Calculated properties

surface-hydroxylated m-ZrO₂(001) (7.5 OH_br/nm²), surface O atom (bonded to H and 2 Zr, and to Hf of the adsorbate; 0.2 Å above the adsorbate-free surface's top heavy atom) beside the adsorbed product of the step O-Hf(NEtMe)3* + H2O → O-Hf(NEtMe)2(OH)* + HNEtMe (earlier: Hf(NEtMe)4 binds at O-H and loses NEtMe as HNEtMe), coverage 0.93 per nm² by r2SCAN+rVV10 (remark: the product may have lower forms) → bond length d(O-H) 0.96 angstrom, minimum O–Zr bond length 2.25 angstrom, maximum bond distance r_max(O–Zr) 2.40 angstrom, d(O–Hf_ads) 2.19 angstrom
perovskite (SrZrO₃)_8 containing 4 substitutional Sn at Zr positions, one quasi-random cell, stress-free, space group P-1, pseudocubic axes a ≤ b ≤ c by PBEsol (remark: the same calculation in PBEsol on the r2SCAN+rVV10 structure missed its lab check) → a-axis high-frequency permittivity ε∞ 4.46, ε^∞_bb 4.49, high-frequency dielectric constant along c 4.49
gallium zinc oxide (amorphous, 2 Ga per 1 Zn), metal atom (of those within 4 Å) whose 1s level changes most at an O vacancy (charge +2) by LAK ΔSCF on r2SCAN geometries (remark: not checked against measurements; a learned potential made the glass; without the cell's charged background, about 0.2 eV higher per unit of positive charge; some sites include a lasting rearrangement of the glass) → Ga 2p core-level shift (CLS) averaged over 22 Ga sites and referenced to the mean Ga binding energy in the defect-free film 0.58 eV, lowest Ga 2p binding energy shift among 22 Ga sites with respect to the Ga average in the defect-free film -0.13 eV, Ga 2p core-level shift (CLS) from the mean Ga 2p BE of the defect-free film, maximum across the 22 sites that are Ga 1.11 eV, Zn 2p core-level shift (CLS) averaged over 12 Zn sites and referenced to the mean Zn binding energy in the defect-free film 0.47 eV, lowest Zn 2p binding energy shift among 12 Zn sites with respect to the Zn average in the defect-free film -0.42 eV, Zn 2p core-level shift (CLS) from the mean Zn 2p BE of the defect-free film, maximum across the 12 sites that are Zn 1.08 eV
aqueous Cl₂ oxidizing the Si-Si bond of the silicon model cluster SiH₃-SiH₃, 3 further explicit waters, etchant at 1 mol/L, one-step oxidation by PBE0-D3(BJ)/SMD//B3LYP-D4 (remark: this method missed its lab check; the change with temperature is unreliable) → log10 of the pseudo-first-order Eyring rate constant per bond in s⁻¹ at 80 °C and 1 mol/L etchant -0.8
hafnium zirconate (Pc, no. 7), gallium-gallium pair (Ga_{Hf}–Ga_{Hf}), polar orthorhombic phase, Hf and Zr in alternate (001) planes, charge -1, spin 1/2, about C1 symmetry, nucleus: Ga with 4 O at 1.90 to 1.97 Å, part of the defect, 2.7 Å from the atom with the most spin by PBEsol on HSE06 geometries (remark: this charge is never the stable one) → ⁶⁹Ga quadrupolar coupling constant CQ 22.4 MHz, Voronoi spin population of the atom -0.001 electrons
amorphous In-Ga-Zn oxide (In:Ga:Zn = 3:2:1), O atom (bonded to 3 In and 1 Zn; 3.35 Å from the defect) at interstitial H (charge -1; as H on metal; nearest metals Zn at 1.6 Å, In at 1.9 Å, In at 2.8 Å, Ga at 3.1 Å and In at 3.4 Å) by r²SCAN (remark: such values missed their lab check; a learned potential made the glass; usually not the lowest form at this charge; includes a lasting rearrangement of the glass; the sign means little, as η is near 1) → ¹⁷O NMR quadrupolar coupling parameter C_Q 3.79 MHz, quadrupole asymmetry parameter η 0.99
gas-phase insertion reaction of SiF₂ with CrO₂Cl₂ giving CrO₂(SiClF₂)Cl by ωB97X-D3(BJ) (remark: a species has a lower, rearranged form) → Hirshfeld charge of the chromium atom in the product 0.60 e, Hirshfeld charge of the silicon atom in the product 0.41 e
SiHCl₃ on the clean rutile SnO₂(110) surface, coverage 0.78 per nm², intact by r2SCAN+rVV10 (remark: at best metastable, as a reacted form is lower in r2SCAN+rVV10) → surface deformation energy 0.07 eV, E_def(adsorbate) 0.07 eV, interaction energy between the distorted adsorbate and distorted surface -1.25 eV, non-local dispersion part of the adsorption energy -0.42 eV, ΔZPE of adsorption 0.02 eV, highest adsorbate harmonic frequency 2362 cm-1
tantalum heminitride (P-3m1, no. 164), freestanding nanowire (growth direction [2-1-10], diameter 1.08 nm), 21 atoms per repeat, as Ta14N7, 300 K, current along the wire by RPBE on rescaled r2SCAN geometries (remark: not checked against measurements) → G_ball (ΔEF = -0.2 eV) 5.96 G₀, G_ball (ΔEF = -0.1 eV) 4.76 G₀, G_ball (ΔEF = +0.1 eV) 4.62 G₀, G_ball (ΔEF = +0.2 eV) 4.45 G₀
non-crystalline In–Ga–Zn oxide with [In]:[Ga]:[Zn] = 4:1:1, O atom (bonded to 1 In, 1 Ga and 2 Zn; 2.85 Å from the defect) at an O vacancy (charge 0; the missing O was bonded to 3 In and 1 Zn; nearest metals In at 1.9 Å, In at 2.2 Å, Zn at 2.5 Å, In at 2.6 Å and Ga at 3.2 Å) by LAK on r2SCAN geometries (remark: such values missed their lab check; a learned potential made the glass) → ¹⁷O NMR quadrupolar coupling parameter C_Q 3.92 MHz
pyridine adsorbed on bare Cu(110), coverage 0.93 per nm², intact by r2SCAN+rVV10 → net charge of the adsorbed species by Bader partitioning -0.31 e, Φ(with adsorbate) − Φ(without adsorbate) -0.75 eV
elementary step CF₂C(O)CC(CF₃)O* → CF₂C(O)CC(CF₂)O* + F* on the Al/Cu-terminated η2-CuAl(001) surface, with cell axes ordered b < c < a by harmonic transition-state theory on r2SCAN+rVV10//rev-vdW-DF2 (remark: the same calculation in rev-vdW-DF2 missed its lab check on barriers) → log10(k1/s⁻¹), forward step, T = 200 °C 8.4, log10(k1/s⁻¹), forward step, T = 300 °C 9.1, log10(k1/s⁻¹), forward step, T = 400 °C 9.7, log10 of the backward rate constant in site⁻¹ s⁻¹ at 300 °C and unit coverages -1.7